r2SCAN meta-GGA predicts that PrV2O6(IO3) (space group Pbcm) (temperature: 600 K) has a lattice thermal conductivity along the a axis within a single 100 nm grain of 1.0 W m-1 K-1, a lattice contribution to the thermal conductivity along b within one grain of size 100 nm of 0.85 W m-1 K-1 and a phonon thermal conductivity in the c direction inside one 100 nm grain of 1.9 W m-1 K-1.
r2SCAN+U gives ZnNiGeO4 (space group P4_122) (temperature: 600 K) a lattice thermal conductivity along the a axis within a single 100 nm grain of 5.4 W m-1 K-1, a lattice contribution to the thermal conductivity along b within one grain of size 100 nm of 5.4 W m-1 K-1 and a phonon thermal conductivity in the c direction inside one 100 nm grain of 5.8 W m-1 K-1.
r2SCAN+rVV10 gives Cu3TaTe3Se (space group R3m) (at 300 K) a lattice thermal conductivity along the a axis within a single 100 nm grain of 2.5 W m-1 K-1, a lattice contribution to the thermal conductivity along b within one grain of size 100 nm of 2.5 W m-1 K-1 and a phonon thermal conductivity in the c direction inside one 100 nm grain of 2.5 W m-1 K-1.
r2SCAN meta-GGA predicts that CuMgO2 (space group Cmme) (temperature: 300 K) has a lattice thermal conductivity along the a axis within a single 100 nm grain of 12 W m-1 K-1, a lattice contribution to the thermal conductivity along b within one grain of size 100 nm of 11 W m-1 K-1 and a phonon thermal conductivity in the c direction inside one 100 nm grain of 10 W m-1 K-1.
r2SCAN meta-GGA predicts that La3Ga5ZrO14 (space group P321) (at 600 K) has a lattice thermal conductivity along the a axis within a single 100 nm grain of 1.1 W m-1 K-1, a lattice contribution to the thermal conductivity along b within one grain of size 100 nm of 1.1 W m-1 K-1 and a phonon thermal conductivity in the c direction inside one 100 nm grain of 1.3 W m-1 K-1.
r2SCAN+rVV10 gives Hg2CdS3 (space group Cmc21) (at 300 K) a lattice thermal conductivity along the a axis within a single 100 nm grain of 0.45 W m-1 K-1, a lattice contribution to the thermal conductivity along b within one grain of size 100 nm of 0.45 W m-1 K-1 and a phonon thermal conductivity in the c direction inside one 100 nm grain of 0.59 W m-1 K-1.
r2SCAN meta-GGA gives CuPtWO6 (space group Pc) (temperature: 600 K) a lattice thermal conductivity along the a axis within a single 100 nm grain of 3.2 W m-1 K-1, a lattice contribution to the thermal conductivity along b within one grain of size 100 nm of 3.0 W m-1 K-1 and a phonon thermal conductivity in the c direction inside one 100 nm grain of 3.4 W m-1 K-1.
r2SCAN+rVV10 predicts that AgSe3I (space group Pmna) (temperature: 300 K) has a lattice thermal conductivity along the a axis within a single 100 nm grain of 0.37 W m-1 K-1, a lattice contribution to the thermal conductivity along b within one grain of size 100 nm of 0.25 W m-1 K-1 and a phonon thermal conductivity in the c direction inside one 100 nm grain of 0.49 W m-1 K-1.